First-principles data

orthorhombic TaNiP (Pnma), at the r2SCAN equilibrium geometry, lattice constants ordered b < a < c | DFT-r2SCAN | areal ballistic conductance for transport normal to the (111) plane: 0.176 ×10¹⁵ S/m²
bare, unpassivated (0001) surface of the α polymorph of Al2O3, O atom (bonded to 2 H, and to Al of the surface) of intact adsorbed H2O, adsorbed at an areal density of 0.73/nm² | HSE06 ΔSCF on r2SCAN+rVV10 geometries (remark: not checked against measurements) | oxygen 1s core-electron binding energy shift (ΔCEBE) from O bonded to 2 H in gaseous H2O: 1.15 eV
bare (100) face of TiN, reaction Ru(tmm)(CO)3 → Ru(tmm)(CO)2* + CO* (Ru(tmm)(CO)3 = tricarbonyl(trimethylenemethane)ruthenium) at a full inhibitor layer of butanal (bound by butanal → C4H7O* + ½ H2; 5.6 per nm²), less one molecule per cell,, cell footprint 1.78 nm², gas pressure set to 10 Pa | transition-state theory on r2SCAN+rVV10 (remark: not checked against measurements; the product can fall back, so it assumes a further step that takes 1 s; with estimated vibrations) | common logarithm of the net per-site reaction rate in s⁻¹ at 150 °C, competition from other reactions ignored: -25.0 | common logarithm of the net per-site reaction rate in s⁻¹ at 250 °C, competition from other reactions ignored: -20.7 | common logarithm of the net per-site reaction rate in s⁻¹ at 350 °C, competition from other reactions ignored: -18.6
aqueous reaction of water with the GeSn model cluster GeF3-SnH3 that breaks the Ge–Sn bond, extra explicit H2O: 3, medium: pure water, mechanism: associative | ωB97M-V/SMD//B3LYP-D4 (remark: this method missed its lab check) | free energy of activation ΔG_act (25 °C, max. rise from reactants or any prior minimum): 171.8 kJ/mol | log10 of the reaction rate per bond in 1/s from the Eyring equation for pure water at 25 °C: -17.3
one Cs atom on free-standing monolayer h-BN with a single B vacancy whose 3 rim atoms are replaced by O, landing site, 71 atoms in the sheet supercell | r2SCAN+rVV10 | HOMO energy referenced to vacuum at the atom-bearing face: -2.24 eV | LUMO energy referenced to vacuum at the atom-bearing face: -1.62 eV
aqueous-phase scission of the Si-O linkage by H2SO4 in the Si(OSiH3)2(CH3)-OSiH3 cluster representing a low-κ SiCOH dielectric, with 3 extra water molecules treated explicitly, 1 mol L⁻¹ preassembled etchant, via an associative pathway | LC-ωPBE-D3(BJ)/SMD//B3LYP-D4 (remark: this method missed its lab check) | Gibbs free energy of the reactant complex relative to the separated reactants at 25 °C: 33.0 kJ/mol | Gibbs free energy of the first transition state (Si-O bond formation and H transfer) relative to the separated reactants at 25 °C: 82.5 kJ/mol | Gibbs free energy of the intermediate (adduct) relative to the separated reactants at 25 °C: 76.2 kJ/mol | free-energy change from the separated reactants to the second transition state (Si–O bond scission accompanied by hydrogen transfer) at 25 °C: 80.3 kJ/mol | Gibbs free energy of the product complex relative to the separated reactants at 25 °C: 32.2 kJ/mol
gas-phase dissociative electron attachment e⁻ + SnH(OMe) → SnH + OCH3⁻ | B2GP-PLYP-D3(BJ)//ωB97X-D3(BJ) (remark: not checked against measurements) | thermochemical onset at 0 K: 1.82 eV
Al(CH3)2 + H2O abstraction channel of the gas-phase AlH(CH3)2 + OH reaction | CCSD(T)//ωB97X-D3(BJ) | ΔH_rxn at 298 K: -136.9 kJ/mol
initially bare Al(111), after adsorbing 29.0 O per nm², reaction 1/2 O2(g) → O(surface), 0.83 nm² cell | RPBE//r2SCAN+rVV10 (remark: r2SCAN+rVV10 missed its lab check; a rebuilt layer, which a real surface needn't reach) | average ΔE of reaction over the coverage range from zero to the present coverage: -4.29 eV | mean reaction energy between 21.8 nm⁻² and this coverage: -4.31 eV
H⁻ formation from gaseous GaHBr by electron-induced ion-pair dissociation, leaving GaBr⁺ | ωB97M-V//ωB97X-D3(BJ) (remark: not checked against measurements) | thermochemical onset at 0 K: 9.78 eV
gaseous Ni(dmp)2, dmp: 3-dimethylaminopropyl | ωB97M-V//PBE0-D3(BJ) | ground-state spin multiplicity (2S+1): 1
amorphous In-Ga-Zn-O (In:Ga:Zn = 5:1:3), Zn atom (bonded to 4 O at 1.91 to 2.03 Å), undefected host, quenched structure no. 4 | LAK on r2SCAN geometries (remark: such values missed their lab check; a learned potential made the glass) | C_Q(⁶⁷Zn): -17.8 MHz
Y11Ni4In9 (Cmmm), r2SCAN structure, axes c < a < b | LAK | average carrier speed at the Fermi level: 3.96 ×10⁵ m/s
the first intermediate in the aqueous cleavage of the Ge-O bond of Ge(OH)2F-OGe(OH)3 (a cluster model of GeO2) by HCl, 3 further explicit waters, etchant at 1 mol/L, its parts already together, associative path; at this point: adduct | B3LYP-D4/C-PCM | interatomic distance r(Ge-O) for the bond to the departing group: 1.786 Å | length of the new Ge-Cl bond: 2.412 Å | angle subtended at the central atom by the added group and the leaving group: 91 deg
beta-trisilicon tetranitride (P63/m), iron interstitial, N↑ − N↓ equivalent to 3 μB at q = -1 and 2 μB at q = -2, higher-lying local minimum at q = -2 | DFT-r2SCAN | configuration-coordinate difference ΔQ between the q = -1 and q = -2 equilibrium geometries: 2.97 amu^½ Å | largest atomic displacement between the -1 and -2 charge states: 0.30 Å
rutile germanium(IV) oxide (P42/mnm), vacant germanium site, charge -3, spin 1/2, about C1 symmetry, nucleus: Ge with 6 O at 1.74 to 1.97 Å, 1.91 Å from the atom with the most spin | r2SCAN on HSE06 geometries (remark: the isotropic part lacks core polarization) | isotropic ⁷³Ge hyperfine constant: 10.7 MHz | ⁷³Ge dipolar hyperfine constant T (A∥ = a_iso + 2T): 0.34 MHz
amorphous In-Ga-Zn-O (In:Ga:Zn = 1:1:4), Ga atom (neighbours O at 1.80, 1.85, 1.85 and 1.85 Å; nearest metal Zn at 2.90 Å), undefected host, quenched structure no. 1 | r2SCAN ΔSCF (remark: not checked against measurements; a learned potential made the glass) | Ga 2p core-level binding energy shift relative to the Ga average in the defect-free film: -0.09 eV
amorphous In-Ga-Zn-O (In:Ga:Zn = 1:4:1), interstitial H (charge 0; as H on metal; nearest metals Zn at 1.7 Å, Zn at 1.8 Å, Ga at 2.9 Å, Ga at 3.0 Å and In at 3.1 Å) | LAK on r2SCAN geometries (remark: not checked against measurements; a learned potential made the glass; the structure isn't a minimum in HSE06; this form is never the stable one in HSE06) | standard deviation of the full EPR spectrum due to In, Ga and H hyperfine splittings: 14.6 mT | RMS field spread σB of the whole In, Ga and H EPR hyperfine pattern about its center of gravity (largest single-nucleus contribution excluded): 5.5 mT | spin PR (fraction of the ~170-atom supercell): 0.043
bare (110) face of RuAl, C atom (bonded to H, O and 2 C) of intact adsorbed AlMe2(OiPr), adsorbed at an areal density of 1.00/nm² | PBEsol ΔSCF on r2SCAN+rVV10 geometries (remark: not checked against measurements; at best metastable, as a reacted form is lower) | core-level C 1s binding-energy shift (relative to C bonded to H, O and 2 C in gaseous AlMe2(OiPr), after adding the adsorbate-free surface's work function): -0.52 eV
SO2 adsorbate on the clean (110) surface of molybdenum, not dissociated, surface concentration 0.89E14 cm-2 | r2SCAN+rVV10 (remark: at best metastable, as a reacted form is lower in r2SCAN+rVV10) | sum of the net atomic Bader charges over the adsorbate: -1.33 e | adsorption-induced work function change: 0.01 eV
cubic Cu (copper) (Fm-3m), unsupported 1.24-nm-thick nanosheet with (111) faces, made, 6 monolayers, 300 K, transport along [1-21] | DFT-r2SCAN (remark: not checked against measurements) | ballistic conductance per unit width at E − EF = -0.2 eV: 17.5 G₀/nm | ballistic conductance per unit width at E − EF = -0.1 eV: 17.8 G₀/nm | ballistic conductance per unit width at E − EF = +0.1 eV: 18.3 G₀/nm | ballistic conductance per unit width at E − EF = +0.2 eV: 18.5 G₀/nm
interstitial carbon at the coincidence boundary between RuAl(110) and the Si-terminated (111) surface of 3C-SiC, 1 solute per 1.64 nm², 13:20 surface unit cell match, twist angle 16.1°, SiC strain 0.8% and -1.3% | DFT-r2SCAN (remark: not checked against measurements; an idealized interface, with no sites tried inside the SiC; the host has moments that may be an artifact) | energy to move a solute from an interstitial site in bulk RuAl to the RuAl fracture surface (negative if bound): -1.04 eV
CH4 on Si-terminated NbSi2(10-12) | detailed balance with unit sticking on rev-vdW-DF2 (remark: this method missed its lab check on binding energies) | log10 k_des (s⁻¹) at 200 °C: 11.4 | log10 k_des (s⁻¹) at 300 °C: 11.5 | log10 k_des (s⁻¹) at 400 °C: 11.5
cubic CoSi2 (cobalt disilicide) (Fm-3m), unsupported 3.07-nm-thick nanosheet with (111) faces, made, conduction along [10-1] at 300 K, partitioned by atomic-sphere projection weights, slab of 30 atomic layers cleaved to leave Si 0.77 Å above the underlying Co plane on each face, ordered array of 8.2 H adatoms per nm² on the upper face | DFT-r2SCAN | G_ads/G_total (ballistic, adsorbed H): 0.1 % | proportion of the total ballistic conductance G_bal in atomic plane 1 from the top (a plane of silicon): 0.8 % | proportion of the total ballistic conductance G_bal in atomic plane 2 from the top (a plane of cobalt): 4.2 % | proportion of the total ballistic conductance G_bal in atomic plane 3 from the top (a plane of silicon): 0.6 % | proportion of the total ballistic conductance G_bal in atomic plane 4 from the top (a plane of silicon): 0.7 % | proportion of the total ballistic conductance G_bal in atomic plane 5 from the top (a plane of cobalt): 5.9 %